{"formula": "trimolybdenum silicide", "sg": "#223", "case": "substitutional sodium on the silicon site", "xc": "r²SCAN", "Bader charge on Na [e]": 0.69, "atomic magnetic moment of sodium [μB]": 0, "trace of the relaxation volume tensor [Å3]": 4.6, "d_min(Na-Mo) [Å]": 2.78}
{"formula": "hexagonal lanthanum(III) oxide", "sg": "#164", "case": "substitutional scandium on the lanthanum site, charge +1, spin 1/2, about Cs symmetry, nucleus: La with 7 O at 2.33 to 2.77 Å, 2.77 Å from the atom with the most spin, mean of 2 alike", "xc": "r²SCAN on HSE06 geometries", "remark": "the isotropic part lacks core polarization", "¹³⁹La isotropic hyperfine coupling constant [MHz]": -16.3, "lanthanum-139 axial hyperfine parameter b (with A∥ = a + 2b) [MHz]": -1.03}
{"formula": "bare (100) face of TiN", "case": "Br atom (bonded to Si, and to Ti of the surface; one of 4 alike) of intact adsorbed SiBr4, θ = 0.86 nm⁻²", "xc": "PBEsol ΔSCF on r²SCAN+rVV10 geometries", "remark": "not checked against measurements; partly dissociated, with a bond stretched by over 18%; at best metastable, as a reacted form is lower", "Br 3d5/2 binding energy shift relative to Br bonded to Si in gas-phase SiBr₄ (work function of the adsorbate-free surface added) [eV]": -4.90}
{"formula": "a-InGaO (In:Ga = 1:5)", "case": "Ga atom (bonded to 4 O; 3.30 Å from the defect) at an O vacancy (charge 0; the missing O was bonded to 1 In and 2 Ga; nearest metals Ga at 1.3 Å, Ga at 1.8 Å, In at 2.4 Å, Ga at 3.3 Å and Ga at 3.6 Å)", "xc": "r²SCAN", "remark": "such values missed their lab check; a learned potential made the glass", "⁷¹Ga quadrupolar coupling constant C_Q [MHz]": -19.6, "quadrupole asymmetry parameter η": 0.34}
{"formula": "isolated slab with 6 metal-atom layers built from bulk P42/nmc Hf₀.₅Zr₀.₅O₂ in the (001) orientation", "case": "indices on the 3.6×3.6×5.2 Å cell, Hf/Zr in alternate planes, in-plane lattice optimized, area normalization to the as-cut cell, no passivation", "xc": "one-shot HSE06 on r²SCAN+rVV10 orbitals and geometries", "remark": "not checked against measurements; the film left that phase as it relaxed, and what it became depends on the search; the k-mesh can miss a band edge", "mean electron affinity of the two faces [eV]": 3.02}
{"formula": "a-InZnO (In:Zn = 1:3)", "case": "Zn atom (bonded to 4 O; 3.80 Å from the defect) at an O vacancy holding one H (charge -1; as H on metal; the missing O was bonded to 1 In and 3 Zn; nearest metals Zn at 1.5 Å, Zn at 1.9 Å, In at 2.2 Å, Zn at 2.7 Å and Zn at 2.9 Å)", "xc": "r²SCAN", "remark": "not checked against measurements; a learned potential made the glass; it may ionize in a larger cell; metals trap two of the electrons, and in HSE06 such forms are almost never as stable as charge +1; without the cell's charged background, about 0.2 eV higher per unit of positive charge; with the core hole its sign may differ", "initial-state contribution to the Zn 1s binding energy shift from the average over Zn atoms in the defect-free film [eV]": -0.13, "change in the atom's initial-state Zn 1s binding energy on introducing the defect [eV]": 0.03}
{"formula": "grain-boundary Ni in fcc Cu (Σ13 symmetric tilt, plane (320), axis [001])", "case": "dopant on Cu site, 4.34 dopant atoms/nm²", "xc": "r²SCAN + Landauer transport", "remark": "this method missed its lab check on pure metals' clean boundaries; the solute hardly binds there; the solute's site lies off the boundary plane; may not be converged", "excess specific resistance relative to the clean boundary [fΩ m²]": 0.072, "AR [fΩ m²]": 0.189, "average electron reflection coefficient [%]": 18.1, "area-normalised Landauer conductance, G/A [×10¹⁵ S/m²]": 0.9545}
{"formula": "bare (110) face of InP", "case": "reacted SiH2Cl2 (split into ClH2Si (on P) and Cl (on In)), θ = 0.68 nm⁻²", "xc": "r²SCAN on r²SCAN+rVV10 geometries", "remark": "other products may be lower", "vacuum level (VL) shift due to the adsorbate, referenced to the adsorbate-free surface [eV]": 0.24}
{"formula": "amorphous In-Zn oxide (In:Zn = 1:2)", "case": "Zn atom (bonded to 4 O; to 5 O without the defect; 3.17 Å from the defect) at interstitial H (charge -1; as H on metal; nearest metals Zn at 1.8 Å, In at 1.9 Å, In at 2.3 Å, Zn at 2.8 Å and Zn at 3.2 Å)", "xc": "r²SCAN", "remark": "such values missed their lab check; a learned potential made the glass; usually not the lowest form at this charge; includes a lasting rearrangement of the glass; the sign means little, as η is near 1", "⁶⁷Zn C_Q [MHz]": 26.0, "quadrupole asymmetry parameter η": 0.98}
{"formula": "Ni(dmap)2 adsorbed on Al/Ni-terminated NiAl(110) precovered with 21.9 Ni per nm²", "case": "1.64 nm² cell, dmap: 1-dimethylamino-2-propoxide", "xc": "r²SCAN+rVV10//rev-vdW-DF2", "remark": "the same calculation in rev-vdW-DF2 missed its lab check on clean surfaces; may include the slab's own magnetism; it binds differently on the clean surface", "coverage-induced change in adsorption energy from the clean surface (positive if weaker) [eV]": -1.16}
{"formula": "In-Ga-Zn oxide (amorphous, 1:4:1 metal atomic ratio)", "case": "Ga atom (neighbours O at 1.87, 1.88, 1.91, 1.94 and 2.30 Å; nearest metal Zn at 2.98 Å; 2.84 Å from the defect) at interstitial H (charge +1; as a hydroxyl; nearest metals Ga at 2.3 Å, In at 2.5 Å, In at 2.5 Å, Ga at 2.6 Å and Ga at 2.8 Å)", "xc": "LAK ΔSCF on r²SCAN geometries", "remark": "not checked against measurements; a learned potential made the glass; without the cell's charged background, about 0.2 eV higher per unit of positive charge", "Ga 2p XPS binding energy shift vs. the mean over Ga atoms in the defect-free film [eV]": 0.52}
{"formula": "Si₃H₈* → SiH₃SiHSiH₃* + H* on Si/Ti-terminated Ti₅Si₃(0001)", "xc": "rev-vdW-DF2", "remark": "this method missed its lab check; the program warned about an electronic state; it probably has a faster way to split", "barrier height from the adsorbed reactant to the transition state [eV]": 0.27, "apparent activation barrier, referenced to the gas-phase reactant [eV]": -2.37}
{"formula": "bare Ru(0001)", "case": "band of the C-O stretch of CO bonded to W (the higher in wavenumber of 2 such; one mode per cell) at the reacting site after the step W(CO)5* → W(CO)4* + CO* (earlier: W(CO)6 dissociates at its bond to CO), 1.0 nm² cell", "xc": "rev-vdW-DF2", "remark": "such values missed their lab check in r2SCAN+rVV10; the product may have lower forms", "vibrational frequency in the harmonic approximation [cm^-1]": 2040}
{"formula": "c-elemental silicon", "case": "oxygen–indium complex (Oᵢ–In(Si)), spin magnetic moments of 1 and 0 μB in charge states 0 and -1, respectively", "xc": "DD-r²SCAN", "remark": "the pair isn't bound at some charges; one vibration describes it poorly; such values missed their lab check", "effective phonon energy at charge 0, 0/-1 configuration coordinate [meV]": 23, "dimensionless Huang–Rhys coupling constant S for the defect relaxing in charge state -1 from its charge 0 geometry": 14, "effective phonon energy at charge -1, 0/-1 configuration coordinate [meV]": 26, "spectral width of the emission at T = 0 K (e⁻ capture, initial q = 0) [eV]": 0.08}
{"formula": "the transition state of the gas-phase ligand exchange Co(acac)2 + Si2H6 → CoH(acac) + CH3C(O)CHC(CH3)OSiH2SiH3", "case": "quartet path; acac: acetylacetonate", "xc": "ωB97X-D3(BJ)", "r(Si–O) for the bond being formed [Å]": 1.85, "BO_Mayer(Si–O) of the forming bond": 0.58}
{"formula": "monoclinic HfO2(010) between TiN(001) electrodes with 7.5 more O per nm²", "case": "O atom (bonded to 1 Ti at 1.98 Å and 2 Hf at 2.12 Å; 2.4 Å from the defect's centre; 1.9 Å into the monoclinic HfO2(010) from the electrode's outer plane) at an O vacancy (4.1 Å into the monoclinic HfO2(010) from the electrode's outer plane) in a stack", "xc": "r²SCAN", "remark": "one small model of the interface; includes a wider rearrangement of the stack; atoms move off their sites; the defect has rebonded away from its first site; a lower structure may be missing", "ground-state Bader charge of O [e]": -1.34, "electron gain Δn at the core-hole site (bands within ~1 eV of EF)": 0.00}
{"formula": "m-zirconium oxide", "case": "scandium–gallium complex (Sc(Zr)–Ga(Zr)), charge -1, spin 1/2, about C1 symmetry, nucleus: Ga with 6 O at 1.92 to 2.11 Å, part of the defect, 2.11 Å from the atom with the most spin", "xc": "DD-PBE0 on HSE06 geometries", "remark": "this charge is never the stable one; the isotropic part lacks core polarization", "A_iso(⁶⁹Ga) [MHz]": -53.2, "anisotropic part (A∥ − a_iso)/2 of the ⁶⁹Ga hyperfine interaction [MHz]": -0.89}
{"formula": "Rh(111) + 12.1 N/nm² (adsorbed on the bare surface)", "case": "in-plane supercell area: 0.75 nm2", "xc": "r²SCAN+rVV10", "remark": "a rebuilt layer, which a real surface needn't reach; from a provisional projection; r2SCAN+rVV10's magnetism here may be an artefact", "mean ICOHP per N-Rh bond, added N with 3 Rh neighbors [eV]": -4.93, "mean ICOBI per N–Rh bond, added N with 3 Rh neighbors": 0.74}
{"formula": "gaseous Se(NH2)(NHtBu)⁺", "case": "doublet, cation of: amido(tert-butylamido)selenium", "xc": "ωB97X-D3(BJ)", "remark": "the ion is at best metastable", "shortest Se–N bond length (central atom to ligand) [Å]": 1.766, "longest Se–N distance from the central atom to a ligand [Å]": 1.794, "angle between two Se–N bonds [°]": 95}
{"formula": "SiF₄* → SiF₃* + F* on Ru/Si-terminated RuSi(110) (CsCl-type) with 14.4 Si per nm² already adsorbed", "case": "periodic surface cell of 0.97 square nanometres", "xc": "harmonic transition-state theory on r²SCAN+rVV10//rev-vdW-DF2", "remark": "the same calculation in rev-vdW-DF2 missed its lab check on clean surfaces' barriers", "lg(k_fwd/s⁻¹) at 200 °C": 0.3, "lg(k_fwd/s⁻¹) at 300 °C": 2.3, "lg(k_fwd/s⁻¹) at 400 °C": 3.7, "log10 γ at 300 °C, γ = reaction probability per gas-surface collision": -10.5}
{"formula": "diffusion of the Si self-interstitial along the Σ3 (112)[1-10] symmetric tilt grain boundary in fluorite CoSi2", "xc": "RPBE", "remark": "not checked against measurements; the defect's lowest form includes an antisite, and might come apart", "point-defect segregation energy from bulk CoSi₂ (negative if exothermic) [eV]": -0.02}
{"formula": "amorphous In-Zn oxide (In:Zn = 1:1)", "case": "In atom (bonded to 6 O; 2.59 Å from the defect) at an O vacancy holding two H (charge +2; as one H on metal and a hydroxyl; the missing O was bonded to 2 In and 2 Zn; nearest metals Zn at 1.9 Å, In at 2.1 Å, Zn at 2.6 Å, In at 3.0 Å and In at 3.6 Å)", "xc": "HSE06 on r²SCAN geometries", "remark": "such values missed their lab check, which had only other elements; a learned potential made the glass", "indium-115 quadrupolar coupling C_Q [MHz]": -231}
{"formula": "a single Sn adatom on monolayer h-BN", "xc": "transition-state theory on rev-vdW-DF2 with r²SCAN+rVV10's prefactor", "remark": "the same calculation in r2SCAN+rVV10 missed its lab check on barriers", "surface-diffusion hop rate per path, lowest-barrier direction, 25 °C [s⁻¹]": 1.5e+09, "surface-diffusion hop rate per path, lowest-barrier direction, 100 °C [s⁻¹]": 6.7e+09, "surface-diffusion hop rate per path, lowest-barrier direction, 250 °C [s⁻¹]": 3.8e+10, "surface-diffusion hop rate per path, lowest-barrier direction, 400 °C [s⁻¹]": 9.9e+10}
{"formula": "gas-phase oxidative addition NbCp(CO)3 + CH4 → NbH(CH3)Cp(CO)3", "xc": "ωB97X-D3(BJ)", "Hirshfeld partial charge on the Nb atom of the first reactant [e]": 0.40, "C–H bond length (reacting bond, second reactant) [Å]": 1.10, "C–H Mayer bond order in the second reactant (reacting bond)": 1.00, "Hirshfeld charge on C in the second reactant [e]": -0.17}
{"formula": "an extra Pd atom in amorphous Ru80P20", "case": "relaxed from the largest voids, mean over sites", "xc": "r²SCAN", "remark": "not checked against measurements; a learned potential made the glass; some hops don't start from their lowest state", "solution energy at the saddle point of the lowest-barrier hop, relative to bulk Pd [eV]": 2.09}
{"formula": "O_i in a-In-Ga-O (In:Ga = 1:1)", "xc": "HISS", "remark": "a learned potential made the glass; not checked against measurements; it may sooner change its charge at some sites; a lower hop is often missed", "standard deviation over sites of the lowest single-hop barrier (charge -2, the spare oxide ion moves on) [eV]": 0.38}
{"formula": "gas-phase abstraction from SiH₂I₂ by NH₂ to form SiHI₂ and NH₃", "xc": "ωB97M-V//ωB97X-D3(BJ)", "remark": "this method missed its lab check on activation energies", "ΔH‡(298 K) relative to separated reactants on the doublet surface [kJ mol⁻¹]": 9.0}
{"formula": "amorphous In-Ga oxide (In:Ga = 3:1)", "case": "In atom (bonded to 6 O; 3.19 Å from the defect) at an O vacancy holding one H (charge -1; as H on metal; the missing O was bonded to 4 In; nearest metals In at 1.7 Å, In at 2.3 Å, In at 2.4 Å, In at 2.7 Å and In at 3.2 Å)", "xc": "HSE06 on r²SCAN geometries", "remark": "such values missed their lab check, which had only other elements; a learned potential made the glass; it may ionize in a larger cell; metals trap two of the electrons, and in HSE06 such forms are almost never as stable as charge +1", "indium-115 quadrupolar coupling C_Q [MHz]": -238}
{"formula": "Ge on Ga's site with added H near the interface of Si3N4 on the polar faces of GaN", "case": "Si₃N₄/GaN interface 1, gallium-polar (0001) orientation of the GaN, 3.2 Å into the GaN", "xc": "HSE06", "remark": "one site in one model; a metastable level; the passivant doesn't stay bonded at the defect; its depth differs with its charge; this method missed its lab check", "E(+2/+1) − EV, with EV of GaN [eV]": 2.55, "E(+1/0) − EV, with EV of GaN [eV]": 2.53}
{"formula": "MgZnO₂ (Pmc2₁) with 6.25% Mo substitution for Mg (1.3×10²¹ cm⁻³)", "case": "ordered alloy, periodic array of neutral dopants, at the undoped r2SCAN lattice, site symmetry 1, no spin-orbit coupling", "xc": "LAK on r²SCAN geometries", "remark": "not checked against measurements; another form is close in energy, and other methods may prefer it", "ΔE_VBM (doped minus undoped, host cores aligned) [eV]": -0.063, "band-unfolding weight of the VBM state [%]": 90, "molybdenum character of the valence band edge [%]": 0.5, "valence-band-edge spin splitting ΔEv (minority − majority) [eV]": 0.022, "change in CBM energy due to doping, with the host atom cores as reference [eV]": 0.013, "remaining spectral weight at the bottom of the conduction band [%]": 53}
{"formula": "ferroelectric LN", "sg": "#161", "case": "substitutional iron on the lithium site", "xc": "HSE06", "remark": "a charge may not be stable; less sure for a partly filled d or f shell; the host's gap is unsure; this method missed its lab check", "(0/1-) charge transition level above the VBM [eV]": 4.80, "(0/1-) charge transition level below the CBM [eV]": 0.33}
{"formula": "YAG (yttrium aluminum garnet)", "case": "substitutional iron on the yttrium site", "xc": "r²SCAN with HSE06 band edges", "remark": "less sure for a partly filled d or f shell; a charge may not be stable; the carriers may be the host's own; the host's gap may be too narrow; this method missed its lab check", "(1-/2-) charge transition level above the VBM [eV]": 5.96, "(1-/2-) charge transition level below the CBM [eV]": 0.29}